Relaxed structures from a DFT study of Si on Ga's site in Ga3AlAs4 (P-43m)

They can include metastable forms and reference structures, such as a clean host or a free molecule. Learned potentials proposed many of the starting structures, and made any amorphous part.

A periodic cell (Al6As24Ga17Si, charge +1), relaxed in r2SCAN:
48
Lattice="-5.6712 -5.6712 5.6712 -5.6712 5.6712 5.6712 -5.6712 0 -11.3425" pbc="T T T"
As -7.068 1.456 -7.132
Ga -8.519 -2.806 -5.688
Al -11.325 -0.014 -5.679
Al -5.648 0.011 -5.691
Ga -8.517 2.866 -5.672
As -7.083 -1.407 -4.286
As -9.928 1.415 -4.271
As -9.965 -4.221 -4.23
As -12.736 -1.459 -4.226
As -4.271 1.418 -4.247
Ga -8.515 -0.015 -2.874
Si -11.355 -2.839 -2.843
Ga -14.19 -0.013 -2.817
Ga -2.847 -0.015 -2.845
Ga -11.354 2.833 -2.843
Ga -5.693 2.826 -2.822
As -9.969 -1.461 -1.462
As -4.264 -1.431 -1.431
As -12.779 1.414 -1.416
As -7.115 1.388 -1.422
As -9.935 4.236 -1.419
Ga -8.517 -2.877 -0.012
Al -11.379 -0.015 -0.012
Al -5.683 -0.017 -0.015
Al -0.043 0.007 -0.001
Ga -8.513 2.817 -0.002
As -12.779 -1.407 1.428
As -7.107 -1.43 1.389
As -9.93 1.381 1.392
As -4.282 1.415 1.411
As -7.099 4.238 1.415
Ga -5.673 -2.845 2.804
Ga -8.516 -0.027 2.826
Ga -2.838 0.005 2.788
Ga -11.339 2.824 2.803
Ga -5.694 2.824 2.85
Ga -14.195 0.002 2.865
As -7.094 -4.254 4.231
As -4.254 -1.408 4.224
As -12.75 1.413 4.242
As -9.929 -1.428 4.263
As -7.104 1.382 4.261
As -4.279 4.263 4.267
Ga -8.517 -2.874 5.663
Al -11.352 -0.018 5.671
Ga -8.522 2.818 5.654
As -9.92 1.39 7.077
As -7.1 4.237 7.074

A periodic cell (Al6As24Ga17Si, charge -1), relaxed in r2SCAN with forces of up to 0.12 eV/Å left:
48
Lattice="-5.6712 -5.6712 5.6712 -5.6712 5.6712 5.6712 -5.6712 0 -11.3425" pbc="T T T"
Ga -8.541 -0.043 -8.461
As -7.102 1.424 -7.091
Ga -8.457 -2.794 -5.658
Al -5.63 0.031 -5.686
Ga -8.521 2.889 -5.677
Al -11.32 -0.009 -5.638
Al -11.423 -5.553 -5.549
As -9.88 1.41 -4.255
As -9.813 -4.239 -4.222
As -12.775 -1.418 -4.234
As -7.059 -1.357 -4.249
As -12.774 4.225 -4.221
Si -12.064 -3.641 -3.638
Ga -5.664 -2.822 -2.848
Ga -14.195 -0.013 -2.759
Ga -8.536 -0.032 -2.75
Ga -2.843 0.002 -2.849
Ga -11.337 2.799 -2.85
As -10.027 -1.499 -1.521
As -7.07 -4.212 -1.383
As -4.242 -1.418 -1.408
As -12.74 1.412 -1.385
As -7.069 1.428 -1.41
As -9.915 4.245 -1.425
Ga -8.548 -2.728 -0.047
Al -11.249 -0.026 -0.031
Al -5.654 0.019 0.011
Ga -8.483 2.847 0.004
As -9.894 -4.225 1.399
As -12.737 -1.39 1.408
As -7.078 -1.395 1.413
As -9.902 1.435 1.418
As -4.236 1.427 1.431
As -7.07 4.264 1.424
Ga -5.694 -2.86 2.817
Ga -11.348 -2.835 2.812
Ga -8.495 0.014 2.836
Ga -14.115 -0.005 2.889
Ga -5.652 2.84 2.852
As -7.114 -4.241 4.228
As -9.955 -1.39 4.222
As -4.297 -1.466 4.276
As -7.067 1.405 4.271
As -4.33 4.299 4.317
Ga -8.53 -2.803 5.639
Al -11.332 0.02 5.675
Ga -8.49 2.819 5.681
As -9.902 1.401 7.109

A periodic cell (Al12As48Ga35Si, charge +1), relaxed in r2SCAN:
96
Lattice="5.6712 11.3425 5.6712 5.6712 5.6712 -11.3425 -5.6712 11.3425 -5.6712" pbc="T T T"
As 1.375 18.47 -15.564
Ga 2.833 17.017 -14.148
As 4.255 12.749 -12.753
As 1.413 15.589 -12.759
As 4.233 24.091 -12.762
Al 0.023 17.022 -11.35
Al -0.003 11.345 -11.342
Ga 2.845 14.179 -11.337
Ga 2.839 19.822 -11.342
As 4.281 9.897 -9.899
As 1.427 12.751 -9.926
As -1.416 15.613 -9.944
As 4.254 15.609 -9.929
As 1.414 18.433 -9.92
As 4.243 21.274 -9.94
Si 5.67 8.52 -8.512
Ga 2.833 11.349 -8.474
Ga 0 14.185 -8.51
Ga 5.671 14.196 -8.51
Ga 2.839 17.018 -8.501
Ga 5.67 19.856 -8.509
Ga 2.831 22.684 -8.51
Ga 5.669 25.513 -8.51
As 4.285 7.13 -7.136
As 1.396 9.934 -7.087
As 7.054 9.897 -7.123
As -1.439 12.773 -7.083
As 4.253 12.78 -7.089
As 1.411 15.606 -7.09
As 7.084 15.608 -7.09
As 4.252 18.442 -7.09
As 1.412 21.277 -7.086
As 7.095 21.277 -7.081
As 4.253 24.1 -7.093
Ga -2.844 8.515 -5.669
Ga 2.834 8.546 -5.674
Al 5.639 11.345 -5.678
Al -0.014 11.36 -5.667
Ga -2.84 14.22 -5.674
Ga 2.827 14.191 -5.668
Ga 8.492 14.176 -5.683
Al 0.008 17.034 -5.674
Al 5.661 17.018 -5.679
Al 11.31 17.02 -5.676
Ga 8.499 19.821 -5.682
Ga 2.83 19.857 -5.673
As 1.423 7.1 -4.274
As -1.432 9.942 -4.253
As 7.086 12.745 -4.274
As 1.413 12.766 -4.257
As -1.403 15.606 -4.262
As 4.252 15.606 -4.258
As 9.924 15.587 -4.264
As 7.075 18.434 -4.257
As 4.247 21.278 -4.257
As 4.251 9.935 -4.247
As 1.413 18.449 -4.246
Ga 5.674 14.181 -2.853
Ga 8.502 17.007 -2.873
Ga 2.844 5.689 -2.847
Ga 0.001 8.515 -2.835
Ga 5.673 8.515 -2.832
Ga 2.834 11.36 -2.831
Ga 0.011 14.189 -2.836
Ga 2.832 17.023 -2.839
Ga -0.016 19.858 -2.829
Ga 5.656 19.855 -2.84
Ga 2.825 22.693 -2.839
As 1.416 4.265 -1.438
As 4.256 7.098 -1.42
As 1.416 9.935 -1.42
As -1.405 12.765 -1.42
As 4.259 12.776 -1.42
As 1.417 15.608 -1.417
As 7.094 15.609 -1.424
As 4.245 18.442 -1.419
As 1.409 21.285 -1.406
Al 0.028 5.675 -0.003
Ga 2.842 8.522 -0.008
Al 0.007 11.348 0.003
Al 5.669 11.355 -0.005
Ga 2.837 14.189 -0.004
Ga 8.509 14.182 -0.01
Al -0.006 17.016 -0.006
Al 5.67 17.026 -0.014
As 1.414 7.108 1.41
As 4.256 9.937 1.411
As 1.416 12.772 1.414
As 7.088 12.769 1.408
As 4.258 15.61 1.406
As 1.412 18.431 1.413
Ga 2.833 5.676 2.797
Ga 2.827 11.342 2.824
Ga 5.669 14.185 2.818
Ga 2.836 17.014 2.829
As 4.252 12.764 4.237

A periodic cell (Al6As24Ga17Si, charge +1), relaxed in HSE06 with forces of up to 0.11 eV/Å left:
48
Lattice="-5.6712 -5.6712 5.6712 -5.6712 5.6712 5.6712 -5.6712 0 -11.3425" pbc="T T T"
As -7.068 1.456 -7.132
Ga -8.519 -2.806 -5.688
Al -11.325 -0.014 -5.679
Al -5.648 0.011 -5.691
Ga -8.517 2.866 -5.672
As -7.083 -1.407 -4.286
As -9.928 1.415 -4.271
As -9.965 -4.221 -4.23
As -12.736 -1.459 -4.226
As -4.271 1.418 -4.247
Ga -8.515 -0.015 -2.874
Si -11.355 -2.839 -2.843
Ga -14.19 -0.013 -2.817
Ga -2.847 -0.015 -2.845
Ga -11.354 2.833 -2.843
Ga -5.693 2.826 -2.822
As -9.969 -1.461 -1.462
As -4.264 -1.431 -1.431
As -12.779 1.414 -1.416
As -7.115 1.388 -1.422
As -9.935 4.236 -1.419
Ga -8.517 -2.877 -0.012
Al -11.379 -0.015 -0.012
Al -5.683 -0.017 -0.015
Al -0.043 0.007 -0.001
Ga -8.513 2.817 -0.002
As -12.779 -1.407 1.428
As -7.107 -1.43 1.389
As -9.93 1.381 1.392
As -4.282 1.415 1.411
As -7.099 4.238 1.415
Ga -5.673 -2.845 2.804
Ga -8.516 -0.027 2.826
Ga -2.838 0.005 2.788
Ga -11.339 2.824 2.803
Ga -5.694 2.824 2.85
Ga -14.195 0.002 2.865
As -7.094 -4.254 4.231
As -4.254 -1.408 4.224
As -12.75 1.413 4.242
As -9.929 -1.428 4.263
As -7.104 1.382 4.261
As -4.279 4.263 4.267
Ga -8.517 -2.874 5.663
Al -11.352 -0.018 5.671
Ga -8.522 2.818 5.654
As -9.92 1.39 7.077
As -7.1 4.237 7.074

A periodic cell (Al6As24Ga17Si, charge -1), relaxed in HSE06:
48
Lattice="-5.6712 -5.6712 5.6712 -5.6712 5.6712 5.6712 -5.6712 0 -11.3425" pbc="T T T"
Ga -8.533 -0.038 -8.458
As -7.092 1.432 -7.09
Ga -8.449 -2.798 -5.654
Al -5.633 0.03 -5.683
Ga -8.516 2.891 -5.677
Al -11.317 -0.008 -5.637
Al -11.421 -5.549 -5.545
As -9.872 1.405 -4.251
As -9.818 -4.23 -4.213
As -12.763 -1.415 -4.224
As -7.065 -1.351 -4.241
As -12.774 4.227 -4.223
Si -12.064 -3.637 -3.634
Ga -2.844 0.003 -2.853
Ga -5.665 -2.819 -2.844
Ga -14.191 -0.013 -2.752
Ga -11.334 2.799 -2.85
Ga -8.552 -0.047 -2.733
As -10.063 -1.533 -1.558
As -7.079 -4.204 -1.381
As -4.246 -1.413 -1.406
As -12.726 1.405 -1.379
As -7.071 1.424 -1.418
As -9.918 4.248 -1.425
Ga -8.564 -2.71 -0.064
Al -11.227 -0.042 -0.047
Al -5.655 0.024 0.013
Ga -8.487 2.843 0
As -9.892 -4.217 1.391
As -12.727 -1.381 1.4
As -7.078 -1.402 1.408
As -9.91 1.433 1.417
As -4.228 1.427 1.43
As -7.072 4.26 1.421
Ga -5.69 -2.856 2.824
Ga -11.347 -2.832 2.811
Ga -8.496 0.011 2.831
Ga -14.116 -0.004 2.887
Ga -5.651 2.837 2.852
As -7.115 -4.242 4.233
As -9.955 -1.389 4.224
As -4.289 -1.467 4.283
As -7.069 1.402 4.27
As -4.331 4.297 4.319
Ga -8.523 -2.795 5.645
Al -11.338 0.021 5.673
Ga -8.495 2.818 5.68
As -9.904 1.397 7.111

A periodic cell (Al6As24Ga17Si, net moment 1 μB), relaxed in HSE06:
48
Lattice="-5.6712 -5.6712 5.6712 -5.6712 5.6712 5.6712 -5.6712 0 -11.3425" pbc="T T T"
As -7.069 1.445 -7.142
Ga -8.528 -2.799 -5.679
Al -11.323 -0.019 -5.667
Al -5.657 0.015 -5.698
Ga -8.505 2.878 -5.687
As -7.082 -1.398 -4.288
As -9.921 1.425 -4.278
As -4.264 1.411 -4.25
As -9.956 -4.233 -4.223
As -12.744 -1.443 -4.227
Ga -8.52 -0.015 -2.876
Si -11.349 -2.818 -2.846
Ga -14.192 -0.012 -2.814
Ga -2.843 -0.02 -2.844
Ga -11.352 2.847 -2.846
Ga -5.682 2.813 -2.821
As -9.967 -1.442 -1.451
As -4.269 -1.441 -1.429
As -12.78 1.422 -1.416
As -7.113 1.389 -1.424
As -9.931 4.244 -1.415
Ga -8.52 -2.878 -0.018
Al -11.386 -0.017 -0.016
Al -5.686 -0.013 -0.018
Al -0.034 0.012 0.011
Ga -8.512 2.811 -0.003
As -12.766 -1.416 1.43
As -7.111 -1.428 1.387
As -9.937 1.387 1.39
As -4.282 1.404 1.41
As -7.091 4.226 1.41
Ga -5.684 -2.853 2.801
Ga -8.518 -0.01 2.825
Ga -2.842 -0.011 2.797
Ga -11.347 2.818 2.802
Ga -14.187 -0.011 2.854
Ga -5.686 2.814 2.852
As -7.096 -4.257 4.238
As -4.269 -1.414 4.225
As -12.752 1.407 4.245
As -9.923 -1.43 4.263
As -7.099 1.381 4.266
As -4.285 4.274 4.271
Ga -8.516 -2.877 5.672
Al -11.349 -0.014 5.671
Ga -8.523 2.811 5.653
As -9.925 1.395 7.078
As -7.105 4.24 7.068

A periodic cell (Al6As24Ga17Si, charge +1), relaxed in DD-RSH-CAM:
48
Lattice="-5.6712 -5.6712 5.6712 -5.6712 5.6712 5.6712 -5.6712 0 -11.3425" pbc="T T T"
As -7.06 1.458 -7.14
Ga -8.52 -2.809 -5.686
Al -11.329 -0.015 -5.674
Al -5.653 0.011 -5.692
Ga -8.514 2.864 -5.677
As -7.083 -1.406 -4.289
As -9.928 1.413 -4.276
As -4.27 1.413 -4.256
As -9.974 -4.211 -4.22
As -12.731 -1.466 -4.223
Ga -8.516 -0.014 -2.873
Si -11.355 -2.837 -2.844
Ga -14.189 -0.013 -2.816
Ga -2.846 -0.014 -2.844
Ga -11.352 2.833 -2.845
Ga -5.689 2.824 -2.826
As -9.976 -1.465 -1.466
As -4.265 -1.43 -1.429
As -12.774 1.412 -1.413
As -7.112 1.388 -1.422
As -9.937 4.243 -1.418
Ga -8.515 -2.873 -0.012
Al -11.377 -0.016 -0.011
Al -5.684 -0.018 -0.018
Al -0.039 0.012 0.005
Ga -8.514 2.818 -0.004
As -12.775 -1.408 1.424
As -7.102 -1.427 1.389
As -9.934 1.381 1.39
As -4.285 1.409 1.408
As -7.098 4.242 1.411
Ga -5.672 -2.846 2.807
Ga -8.518 -0.026 2.826
Ga -2.841 0.002 2.789
Ga -11.341 2.824 2.805
Ga -5.694 2.824 2.848
Ga -14.194 0.002 2.861
As -7.09 -4.258 4.238
As -4.258 -1.406 4.231
As -12.751 1.409 4.245
As -9.931 -1.427 4.266
As -7.1 1.379 4.264
As -4.281 4.266 4.27
Ga -8.519 -2.875 5.664
Al -11.351 -0.017 5.671
Ga -8.521 2.818 5.655
As -9.922 1.387 7.075
As -7.096 4.241 7.071

A periodic cell (Al6As24Ga17Si, charge -1), relaxed in DD-RSH-CAM:
48
Lattice="-5.6712 -5.6712 5.6712 -5.6712 5.6712 5.6712 -5.6712 0 -11.3425" pbc="T T T"
Ga -8.529 -0.033 -8.454
As -7.079 1.438 -7.088
Ga -8.452 -2.795 -5.653
Al -5.63 0.033 -5.682
Ga -8.511 2.894 -5.677
Al -11.314 -0.007 -5.635
Al -11.416 -5.55 -5.546
As -9.869 1.402 -4.255
As -9.826 -4.224 -4.208
As -12.75 -1.413 -4.217
As -7.063 -1.345 -4.244
As -12.769 4.232 -4.224
Si -12.068 -3.636 -3.633
Ga -2.843 0.003 -2.851
Ga -11.334 2.796 -2.852
Ga -5.666 -2.821 -2.848
Ga -8.559 -0.054 -2.731
Ga -14.189 -0.014 -2.749
As -10.088 -1.546 -1.573
As -7.077 -4.204 -1.377
As -4.249 -1.412 -1.404
As -12.724 1.403 -1.373
As -7.073 1.416 -1.415
As -9.924 4.249 -1.423
Ga -8.572 -2.706 -0.072
Al -11.226 -0.047 -0.052
Al -5.654 0.025 0.013
Ga -8.487 2.843 0
As -9.892 -4.219 1.389
As -12.725 -1.373 1.398
As -7.079 -1.4 1.399
As -9.912 1.426 1.411
As -4.227 1.426 1.429
As -7.068 4.263 1.419
Ga -5.69 -2.857 2.819
Ga -11.35 -2.835 2.811
Ga -8.496 0.008 2.832
Ga -14.118 -0.003 2.89
Ga -5.651 2.836 2.852
As -7.11 -4.243 4.238
As -9.959 -1.389 4.228
As -4.292 -1.463 4.283
As -7.066 1.398 4.274
As -4.335 4.299 4.323
Ga -8.518 -2.792 5.65
Al -11.338 0.022 5.673
Ga -8.494 2.819 5.68
As -9.903 1.393 7.109

A periodic cell (Al6As24Ga17Si, net moment 1 μB), relaxed in DD-RSH-CAM:
48
Lattice="-5.6712 -5.6712 5.6712 -5.6712 5.6712 5.6712 -5.6712 0 -11.3425" pbc="T T T"
As -7.058 1.446 -7.141
Ga -8.529 -2.802 -5.677
Al -11.325 -0.02 -5.668
Al -5.659 0.01 -5.697
Ga -8.502 2.874 -5.688
As -7.081 -1.401 -4.288
As -9.923 1.42 -4.281
As -4.267 1.408 -4.257
As -9.969 -4.229 -4.223
As -12.736 -1.447 -4.224
Ga -8.521 -0.017 -2.876
Si -11.353 -2.818 -2.846
Ga -14.19 -0.014 -2.812
Ga -2.843 -0.016 -2.844
Ga -11.351 2.845 -2.846
Ga -5.68 2.815 -2.823
As -9.976 -1.448 -1.459
As -4.271 -1.433 -1.428
As -12.778 1.419 -1.412
As -7.112 1.39 -1.425
As -9.932 4.246 -1.417
Ga -8.522 -2.875 -0.02
Al -11.384 -0.019 -0.018
Al -5.688 -0.012 -0.017
Al -0.032 0.009 0.009
Ga -8.511 2.814 -0.003
As -12.766 -1.414 1.426
As -7.109 -1.428 1.387
As -9.94 1.385 1.387
As -4.284 1.403 1.407
As -7.09 4.234 1.409
Ga -5.683 -2.851 2.805
Ga -8.518 -0.012 2.825
Ga -2.841 -0.007 2.8
Ga -11.345 2.819 2.806
Ga -5.689 2.815 2.849
Ga -14.19 -0.007 2.851
As -7.093 -4.26 4.242
As -4.267 -1.412 4.231
As -12.751 1.404 4.248
As -9.924 -1.429 4.265
As -7.099 1.381 4.269
As -4.285 4.269 4.271
Ga -8.514 -2.875 5.672
Al -11.346 -0.013 5.671
Ga -8.525 2.815 5.654
As -9.925 1.393 7.079
As -7.102 4.245 7.069
